Calculated properties

1. rubidium magnesium trichloride (RbMgCl3) (P63/mmc, #194), (10-10) face, top layer a half-occupied layer of Rb2Cl2, then 2 Cl: r2SCAN+rVV10 empty surface states below conduction bottom 0.18 eV, tensile surface stress averaged over directions 0.1 N/m
2. ScRhSi (scandium rhodium silicide) (Pnma, #62), (0 0 1) face, top layer Sc, then Si: r2SCAN meta-GGA outer atoms move out from slab middle (Sc) -0.20 Å
3. HfCuGe (hafnium copper germanide) (Pnma, #62), (1 0 0) face, top layer Hf, then Hf: r2SCAN meta-GGA work function 3.8 eV
4. Zr6In2N (zirconium indium nitride) (Fm-3m, #225), (1 1 0) face, top layer 4 Zr, then Zr2In2N: r2SCAN meta-GGA work function 3.2 eV
5. Sc-Ni-Cu compound Sc5NiCu4 (P4/mmm, #123), (1 1 0) face, top layer Sc5NiCu4, then Sc5NiCu4: r2SCAN meta-GGA work function 3.5 eV
6. Rb2Bi2(SeO3)3F2 (Cm, #8), N-on-O substitution (NO), 2a (0.94, 0, 0.42): DD-RSH-CAM transition level above valence band (0/-1) 2.65 eV, transition level below conduction band (0/-1) 3.29 eV
7. ordered Mg0.5Cd0.5SnAs2 (I-4, #82), Sn vacancy (VSn), Wyckoff 2d, x = 0, y = 0.5, z = 0.75: r2SCAN+rVV10 with HSE06 band edges zero phonon line (electron capture at charge +2) 0.57 eV, relaxation energy (electron capture at charge +2) 0.49 eV, mean phonon energy (electron capture at charge +2) 13 meV, lower bound on the Huang Rhys factor (electron capture at charge +2) 37.1, classical barrier to nonradiative capture (electron capture at charge +2) 0.00 eV
8. CeIr2Si2 (cerium iridium silicide) (I4/mmm, #139), (1 0 3) face, top layer Ir, then Si, pattern: 2 of 2 that end so: r2SCAN meta-GGA surface energy 1.7 J/m²